Simulation summary

| crystal | space group | case | theory | remark | result | experimental value |
|---|---|---|---|---|---|---|
| AuCuIn | I4mm | - | optB88-vdW | - | cell volume per atom 18 Å³ per atom | - |
| BaIrNiAs2(1 0 0) slab | I-4m2 | 10.0 Å film | r²SCAN-L | - | D(E) averaged from about 0.2 eV below to about 0.2 eV above EF 0.678 states/eV per atom | - |
| K2Ni4Te3Se | Amm2 | - | hybrid DFT (HSE06) | - | theoretical Eg 0.0 eV | - |
| Sc14Hf14Ir19Pd2 | P-1 | middle pair | DFT (r2SCAN) | - | D(E) averaged from about 0.4 eV below to about 0.4 eV above EF 0.341 states/eV per atom | - |
| La6BiSe5 | C2/m | - | DFT (LDA) | - | D(E) averaged from about 0.4 eV below to about 0.4 eV above EF 0.502 states/eV per atom | - |
| SrAuZn11 | P-1 | - | DFT (r2SCAN) | - | D(E) averaged from about 0.4 eV below to about 0.4 eV above EF 0.301 states/eV per atom | - |
| Pd3S4 | Fd-3m | neutral native palladium interstitial (Pd_{i}), 56-atom cell, S-rich | PET-MAD-S 1.6 (machine-learned potential) | - | E_form 1.9 eV | - |
| Ba3Cr2O8 | R-3m | Fe substituting for Cr, 1 in 4 | DFT-PBEsol | - | substitution energy 3.0 eV | - |
| ω-titanium | - | substitutional silicon impurity (Si_{Ti}) (11-fold site), 1 in 36 | PET-MAD-S 1.6 (machine-learned potential) | - | substitution energy -1.4 eV | - |
| K2Hg2AsSb | P3m1 | - | r²SCAN+D4 | - | cell volume per atom 32 Å³ per atom | - |
| Ta2MoZn | P4/mmm | neutral tantalum-on-zinc antisite defect (Ta_{Zn}), 32-atom cell, from the pure elements | hybrid DFT (HSE06) | doubtful: it includes the strain energy of another functional's geometry | E_form 0.5 eV | - |
| SrY4Se5(1 0 0) slab | C2/m | 11.8 Å film | hybrid DFT (HSE06) | doubtful: it includes the strain energy of another functional's geometry | surface formation energy 0.9 J/m^2 | - |
| Al8As7Sb | Cm | neutral arsenic vacancy defect (Vac_{As}) (site 1 of 7), 48-atom cell, from the pure elements | AM05 | doubtful: it includes the strain energy of another functional's geometry | E_form 3.7 eV | - |
| Mn3Ga | Pm-3m | - | WC | - | theoretical Eg 0.0 eV | Mn3Ga (tetragonal DO22, I4/mmm): band gap 0 eV (a metal, no gap) |
| Ti6C2NO3 | C2/m | neutral oxygen vacancy defect (Vac_{O}) (site 2 of 2), 36-atom cell | SG4 | - | D(E) averaged from about 0.4 eV below to about 0.4 eV above EF 0.436 states/eV per atom | - |
| Ba2Au5Ag5 | Pmmm | neutral barium vacancy defect (Vac_{Ba}) (next to 12 Ag and 6 Au), 24-atom cell | DFT (r2SCAN) | - | average displacement of first-nearest-neighbor atoms away from the defect site -0.039 Å; largest atomic shift in the host crystal 0.155 Å | - |
| Nb2PtRh5 | Fmm2 | close pair | DFT (r2SCAN) | doubtful: the average over energy may be far from the value at the Fermi level itself, and can even change the other way | D(E) averaged from about 0.4 eV below to about 0.4 eV above EF 0.570 states/eV per atom | - |
| Sc7As2Te2 | Imm2 | neutral native tellurium interstitial (Te_{i}), 33-atom cell | DFT (LDA) | doubtful: the average over energy may be far from the value at the Fermi level itself, and can even change the other way | D(E) averaged from about 0.4 eV below to about 0.4 eV above EF 0.933 states/eV per atom | - |
| Ba3Sr(0 0 1) slab | Cmcm | 6.8 Å film | DFT-PBEsol | - | surface formation energy 0.4 J/m^2 | - |
| ZnAlNO | Pmc21 | arsenic substitutional on oxygen (As_{O}), 1 in 8 | hybrid DFT (HSE06) | - | theoretical occupied-unoccupied gap 0.941 eV; cell spin magnetic moment 1 μB; highest spin magnetic moment among all atomic sites 0.327 μB | - |
| Y4PSe2S | P2/m | antimony substitutional on phosphorus (Sb_{P}), 1 in 4 | DFT-PBEsol | - | substitution energy 1.8 eV | - |
| Ru12Al2Ga | I4/m | - | DFT (r2SCAN) | - | cell volume per atom 14 Å³ per atom | - |
| Hf2Ni2AlSb | I-42d | - | DFT (r2SCAN) | - | elastic stiffness coefficient c44 82.97 GPa; Poisson's ratio (Voigt–Reuss–Hill average) 0.240; polycrystalline longitudinal elastic wave velocity vl 5.148 km/s; transverse sound velocity vt of the polycrystalline aggregate 3.010 km/s; Debye temperature from elastic wave velocities 380.2 K | - |
| Ti3Pt2PdZn2Al(0 1 0) slab | Amm2 | 6.4 Å film | hybrid DFT (HSE06) | - | electron work function 4.5 eV | - |